At the ωB97X-D3(BJ) level, gaseous Mo(CO)5⁺ (doublet, cation of: pentacarbonylmolybdenum) shows a Hirshfeld partial charge on molybdenum of 0.48 e, a lowest sum of C and O Hirshfeld charges within one carbonyl ligand of 0.09 e, a Hirshfeld charge of the most positive CO ligand of 0.11 e, a Hirshfeld spin population on the Mo atom of 0.73, a minimum Hirshfeld spin population on a single CO ligand of 0.04 and a Hirshfeld spin pop. per CO ligand (max) of 0.11.

According to ωB97X-D3(BJ), gaseous MoCp(NO) (name: (cyclopentadienyl)(nitrosyl)molybdenum) (remark: a ground state's spin is unsure) has a Hirshfeld partial charge on molybdenum of 0.45 e, a q_Hirshfeld(Cp) of -0.08 e, a Hirshfeld charge on the nitrosyl ligand of -0.37 e, a Hirshfeld spin population on the Mo atom of 2.11, a Hirshfeld spin population on the Cp ligand of 0.23 and a Hirshfeld spin population on the nitrosyl ligand of -0.34.